DFT (r2SCAN) run on rhombohedral Ca2LaNbO6 in R3 finished: frequency ω of the strongest infrared-active mode = 332 cm-1, integrated molar absorption coefficient of the strongest IR band = 2957 km/mol, IR intensity summed over all modes = 11586 km/mol, ωLO,max = 728 cm-1
DFT (PBEsol) run on Fe2Co4AlSi in R-3m finished: λep (minority spin) = 0.10, transport e-ph coupling strength of minority-spin electrons = 0.12
r2SCAN+SOC run on tetragonal AlBeClNa4O12Si4 in I-4, mobile electrons finished: maximum S²σ/τ at 300 K = 3.0 ×10¹⁰ W/(m K² s), maximum S²σ/τ at 600 K = 8.3 ×10¹⁰ W/(m K² s), maximum S²σ/τ at 900 K = 15 ×10¹⁰ W/(m K² s)
r2SCAN+rVV10 run on tetragonal Cd4SSeTe2 in I-42m finished: constant-volume specific heat capacity at 298 K = 0.235 J g⁻¹ K⁻¹
DFT (r2SCAN) run on chalcopyrite zinc germanium diphosphide, calculated at 600 K finished: lattice thermal conductivity = 18 W/mK, κ_lat without phonon-isotope scattering = 19 W/mK, lattice thermal conductivity at a crystallite size of 100 nm = 7.3 W/mK, thermal diffusivity due to phonons = 9.2 mm²/s, isochoric volumetric heat capacity = 2.01 MJ/(m³ K), anharmonic phonon linewidth as a percentage of phonon frequency (weighted by heat capacity) = 1.6
DFT (r2SCAN) run on tetragonal LaMnOSb in P4/nmm, calculated at 300 K finished: frequency ω at which the normalized cumulative κL of 100 nm grains reaches 50% = 68 cm-1, frequency ω at which the normalized cumulative κL of 100 nm grains reaches 90% = 287 cm-1
HSE06+SOC run on CaZr(BO3)2 in R-3, holes finished: thermoelectric power at 300 K and a carrier density of 1e+18 cm⁻³ = 708 μV K⁻¹, thermoelectric power at 300 K and a carrier density of 1e+19 cm⁻³ = 510 μV K⁻¹, thermoelectric power at 300 K and a carrier density of 1e+20 cm⁻³ = 315 μV K⁻¹, thermoelectric power at 300 K and a carrier density of 1e+21 cm⁻³ = 145 μV K⁻¹
HSE06+SOC run on monoclinic CuNbO3 in P21/c finished: ni(900 K) = 7.6e+15 cm^-3